First-principles data

Calculations on the etch step (*N)2SiF2 + HF(g) + H2O(g) → (*N)SiF3 + *NH + H2O(g) (HF breaking the Si-N back bond, with H2O as the proton's relay; once the site has reacted with 1 HF) on a-Si3N4 (NH2 areal density = 4.3 nm⁻², NH areal density = 4.3 nm⁻²) (reacting Si: initial d(Si-F) = 1.59, 1.61 Å, d(Si-N) = 1.73, 1.75 Å, 1.73 Å bond broken, 1.16 nm² supercell) with HSE06-D3(BJ)//r2SCAN+rVV10 with a CCSD(T) cluster correction (remark: not checked against measurements; one patch of a glass that a learned potential made; one site of one small amorphous model; the surface is metastable, as it has a lower form) yield a co-adsorption energy of both molecules before reaction (negative if bound) of -0.96 eV. With ωB97X-D3(BJ), we obtain for the transition state of the gas-phase ligand metathesis of BF3 with BCl3 yielding BClF2 and BCl2F (singlet PES, step 2/2) a B-F distance (bond that the reaction forms) of 1.47 Å and a B-F Mayer bond order (bond that the reaction forms) of 0.78. Calculations on Mo_i in a-SiN:H ([H] = 20 at.%) (in the +1 charge state, mean over the most stable site of each cell) with r²SCAN (remark: this method missed its lab check; the glass is a bond-switching model) yield a distance from Mo to its nearest atom of 1.71 Å. Calculations on the reaction ScHBr2* + H* → ScBr2* + H2* on the Al/Sc-terminated Al3Sc(111) surface with harmonic transition-state theory on rev-vdW-DF2 (remark: this method missed its lab check on barriers; the saddle is only one stage's, and another may be higher; DFT didn't follow the whole path) yield a log10 of the forward rate constant in s⁻¹ (200 °C, per site at unit coverages) of 4.3, a log10 of the forward rate constant in s⁻¹ (300 °C, per site at unit coverages) of 5.9, a log10 of the forward rate constant in s⁻¹ (400 °C, per site at unit coverages) of 7.0 and a log10 of the backward rate constant in s⁻¹ (300 °C, per site at unit coverages) of 9.8.